DFT results

[HSE06-D3(BJ)//r2SCAN+rVV10] (01-12) surface of α-AlF3 at its hexacoordinate site, ligand transfer F* + Zn(CH3)2 → CH3* + ZnF(CH3), which hands CH3 to a top Al atom (originally bonded to 6 F), A = 1.92 nm² per surface cell (remark: not checked against measurements): adsorption energy of the reactant in the initial state, negative when bound = -1.07 eV, ΔE_rxn (separated reactants → separated products) = 0.93 eV, reaction energy before product desorption, relative to the separated reactants = 0.52 eV, product desorption energy = 0.41 eV
[r2SCAN+rVV10] adsorbate-free Mo (110) facet, Cl atom (in Cl3Si; bonded to Si, and to 2 Mo of the surface) of the adsorbed product of the step SiCl4 → SiCl3* + Cl*, adsorbed at a surface density of 0.89 × 10¹⁴ per cm² (remark: the product may have lower forms): Cl-Si bond distance = 2.37 angstrom, length of the shortest bond from chlorine to surface molybdenum = 2.61 angstrom, maximum bond length r_max(Cl–Mo_surf) = 2.67 angstrom, height relative to the topmost heavy atom of the surface before adsorption = 2.3 angstrom
[transition-state theory on r2SCAN+rVV10] bare (111) face of copper, (cyclopentadienyl)tris(dimethylamido)hafnium adsorbed on a full inhibitor layer of methanesulfonic acid (bound by MeSO3H → CH3SO3* + ½ H2; 5.4 per nm²), slab cell with a surface area of 1.48 nm² (remark: not checked against measurements; the reference layer relaxed to a lower form; with estimated vibrations): log10 of the rate constant for non-dissociative desorption in s⁻¹ at 150 °C = 11.6
[RPBE//r2SCAN+rVV10] initially bare Pt(111), after adsorbing 7.5 H per nm², removal of one surface atom as PtH(g), 0.80 nm² cell (remark: not checked against measurements; an upper bound; r2SCAN+rVV10's magnetism here may be an artefact): energy required for removal at the least strongly held site found, any ligands being taken from the surface = 4.66 eV
[ωB97X-D3(BJ)] gaseous MoCl3⁺, triplet, cation of: molybdenum trichloride: harmonic wave number ν̃ of vibration 1 of 6 in order of increasing energy = 24 1/cm, harmonic wave number ν̃ of vibration 2 of 6 in order of increasing energy = 44 1/cm, harmonic wave number ν̃ of vibration 3 of 6 in order of increasing energy = 114 1/cm, harmonic wave number ν̃ of vibration 4 of 6 in order of increasing energy = 458 1/cm, harmonic wave number ν̃ of vibration 5 of 6 in order of increasing energy = 497 1/cm, harmonic wave number ν̃ of vibration 6 of 6 in order of increasing energy = 520 1/cm
[one-shot HSE06 on r2SCAN+rVV10 orbitals and geometries] free-standing (100) slab of polar orthorhombic (Pca21) ZrO2 with 6 cation layers, biaxially strained by -3%, bare surfaces, polar axis [001] (remark: this method missed its lab check; the k-mesh can miss a band edge): bulk-referenced ionization potential (average of the two surfaces) = 8.69 eV
[r2SCAN+rVV10] amorphous HfO2 surface with an OH density of 6.7 nm⁻², reaction O-H* + SiMe3(NMe2) → O-SiMe3* + HNMe2 (first ligand exchange), lateral cell area of 1.19 nm² (remark: not checked against measurements; one patch of a glass that a learned potential made): ΔE_ads before reaction (negative if bound) = -1.12 eV, ΔE_rxn from the separated reactants to the separated products = -0.83 eV, reaction energy from separated reactants to separated products, best site found = -1.02 eV, reaction energy ΔE, separated reactants → adsorbed products (before desorption) = -1.48 eV, desorption energy of the gaseous product = 0.65 eV
[HSE06 on r2SCAN geometries] InGaZnO4 (amorphous, low density, 5.53 g/cm³), In atom (bonded to 6 O at 2.15 to 2.32 Å), non-defective cell, melt-quench realization 4 (remark: such values missed their lab check, which had only other elements; a learned potential made the glass): ¹¹⁵In NMR quadrupolar coupling parameter C_Q = 127 MHz